Simulation summary

SnPtSe4 (C2/m) by rSCAN → density of states within about 0.2 eV of the Fermi level 0.088 states/eV per atom
Mo₆C₅(110) surface (C2/m), film thickness 4.4 Å by r2SCAN+SOC → density of states within about 0.2 eV of the Fermi level 0.711 states/eV per atom
ordered Cd₀.₅Zn₀.₅Te (Pmm2) by GGA-PBE → theoretical widest gap near the Fermi level 0.728 eV, theoretical gap between filled and empty levels 0.728 eV
HfWSe₄ (Cm), atomically thin sheet, 1-layer slab by rev-vdW-DF2 → cleavage energy 0.4 J/m²